Simulation summary

Q: What does r²SCAN give for polar orthorhombic ZrO$_2$ (space group Pca2₁) ((101)-oriented film, -3% biaxial strain) (remark: not checked against measurements)?
A: The mean static k value at fixed strain is 24.5, the static dielectric constant normal to the film at fixed strain is 26.6, the tr(ε$_∞$)/3 is 5.05, the ε$_{11}$^S (static, a = long axis) is 21.2, the strain-clamped static dielectric constant ε$_{bb}$ is 23.9 and the static dielectric constant along the polar c axis at fixed strain is 28.4.

Task: estimate the HSE06 result for monoclinic (P21/c) ZrO2 with Ga on 6.25% of the cation sites, Sc on 6.25% of the cation sites and compensating vacancies on 3.12% of the O sites (stress-free, one quasi-random Zr28Ga2Sc2O62 cell).
Answer: mean static k value at fixed strain 19.4, minimum principal value of the static relative permittivity tensor at fixed strain 17.0, intermediate principal low-frequency dielectric constant at constant strain, ionic plus electronic 20.0 and largest principal static relative permittivity ε^S 21.2

Task: estimate the r²SCAN+rVV10 result for Al/Ta co-substituted Pca2₁ ZrO$_2$ (Al on 12.5% of cation sites, Ta on 12.5% of cation sites) (zero pressure, one Zr$_{24}$Al$_4$Ta$_4$O$_{64}$ SQS).
Answer: mean static k value at fixed strain 26.6, ε$_{11}$^S (static, a = long axis) 19.6, strain-clamped static dielectric constant ε$_{bb}$ 29.2 and static dielectric constant along the polar c axis at fixed strain 31.0

Q: What does PBEsol give for NaTaO$_3$ (perovskite) (biaxially strained (001) film, ε = -2%, Pnma structure, a$_{pc}$ ≤ b$_{pc}$, single domain, clamped (constant strain), T = 0 K) (remark: the same calculation in r2SCAN+rVV10 missed its lab check; a very soft mode makes the permittivity uncertain normal to the film; functionals disagree over twofold along one direction; the soft mode is very sensitive to the pseudopotentials)?
A: The Tr(ε$_{static}$)/3 is 1370, the out-of-plane static dielectric constant is 3960, the static dielectric constant along a is 79.5, the static permittivity in the b direction is 79.5 and the static permittivity parallel to the c axis is 3960.

Task: estimate the LDA result for a perovskite SrTiO$_3$ supercell of 8 formula units with 1 Ti replaced by Zn and another 2 by Nb (0 K clamped monodomain response, lowest-energy atomic arrangement found, zero-stress geometry in P4, axes a$_{pc}$ ≤ b$_{pc}$ ≤ c$_{pc}$) (remark: the same calculation in r2SCAN+rVV10 missed its lab check; a very soft mode makes the permittivity uncertain along one axis; functionals give different space groups; the cell is polar, so this may be a frozen ferroelectric's response; omits the quantum motion that keeps real SrTiO3 non-polar).
Answer: Tr(ε$_{static}$)/3 265, static dielectric constant along a 361, static permittivity in the b direction 361 and static permittivity parallel to the c axis 73.8

Task: estimate the PBEsol result for La-doped monoclinic ZrO$_2$ (P21/c) with La on 6.25% of cation sites and charge-compensating vacancies on 1.56% of O sites (zero pressure, one Zr$_{30}$La$_2$O$_{63}$ SQS).
Answer: mean static k value at fixed strain 21.5, minimum principal value of the static relative permittivity tensor at fixed strain 17.8, intermediate principal low-frequency dielectric constant at constant strain, ionic plus electronic 22.6 and largest principal static relative permittivity ε^S 24.1

Task: estimate the PBEsol result for Sr-site-substituted SrTiO$_3$ in the perovskite structure (4 Ba per 8 f.u.) (one quasi-random cell, (001) film at -1% biaxial strain, space group P42mc, pseudocubic axes a ≤ b, single domain at 0 K and fixed strain) (remark: the same calculation in r2SCAN+rVV10 missed its lab check; for one orientation of the dopants; the cell is polar, so this may be a frozen ferroelectric's response; omits the quantum motion that keeps real SrTiO3 non-polar).
Answer: Tr(ε$_{static}$)/3 345, out-of-plane static dielectric constant 40.5, static dielectric constant along a 498, static permittivity in the b direction 498 and static permittivity parallel to the c axis 40.5

Q: What does r²SCAN+rVV10 give for Sr-substituted polar orthorhombic ZrO$_2$ with Sr on 3.12% of cation sites and 1.56% of the O sites vacant to compensate it ((001) layer biaxially strained by +2%, one Zr$_{31}$SrO$_{63}$ quasirandom cell, no configurational averaging) (remark: not checked against measurements)?
A: The mean static k value at fixed strain is 27.8, the static dielectric constant normal to the film at fixed strain is 29.8, the tr(ε$_∞$)/3 is 4.98, the ε$_{11}$^S (static, a = long axis) is 22.8, the strain-clamped static dielectric constant ε$_{bb}$ is 30.8 and the static dielectric constant along the polar c axis at fixed strain is 29.8.

Task: estimate the r²SCAN+rVV10 result for P42/nmc tetragonal ZrO$_2$ containing 6.25% germanium on the metal sites (epitaxially strained to the (001) plane of the polar phase at -3% biaxial strain, in its own lowest-energy orientation, single Zr$_{30}$Ge$_2$O$_{64}$ SQS) (remark: this method missed its lab check).
Answer: mean static k value at fixed strain 34.7, static ε$_r$ normal to the film (constant strain, C$_4$ axis along the film normal) 18.0, minimum principal value of the static relative permittivity tensor at fixed strain 18.0, intermediate principal low-frequency dielectric constant at constant strain, ionic plus electronic 38.7 and largest principal static relative permittivity ε^S 47.4

Q: What does r²SCAN give for polar ZrO$_2$ (Pca2_1, No. 29) with 12.5% overall cation-site La occupancy built up by successively filling adjacent cation layers parallel to the bc plane and 3.12% of the O positions left empty to compensate (unstrained Zr$_{28}$La$_4$O$_{62}$ supercell) (remark: a more distorted form of the stress-free polar phase is lower)?
A: The mean static k value at fixed strain is 31.8, the ε$_{11}$^S (static, a = long axis) is 23.9, the strain-clamped static dielectric constant ε$_{bb}$ is 33.6 and the static dielectric constant along the polar c axis at fixed strain is 37.9.

Q: What does r²SCAN+rVV10 with PBEsol's Born charges and ε∞ give for anatase-phase TiO$_2$ with 2 In substituted for Ti and 2 H inserted interstitially in a cell of 8 formula units (minimum-energy configuration among those examined, no residual stress, sp. gr. P1, anatase parent-cell axes (a ≤ b), monodomain at constant strain and 0 K) (remark: this method missed its lab check)?
A: The Tr(ε$_{static}$)/3 is 38.4, the static dielectric constant along a is 30.4, the static permittivity in the b direction is 63.6 and the static permittivity parallel to the c axis is 21.3.

Task: estimate the r²SCAN+rVV10 result for tetragonal (P42/nmc) Hf$_{0.5}$Zr$_{0.5}$O$_2$ co-doped with La on 3.12% and Sc on 3.12% of the cation sites, with compensating vacancies on 1.56% of the O sites (zero pressure, one Hf$_{15}$Zr$_{15}$LaScO$_{63}$ SQS) (remark: this method missed its lab check; the tetragonal cell is distorted, and is tetragonal only on average).
Answer: mean static k value at fixed strain 35.8, minimum principal value of the static relative permittivity tensor at fixed strain 20.5, intermediate principal low-frequency dielectric constant at constant strain, ionic plus electronic 39.9 and largest principal static relative permittivity ε^S 47.0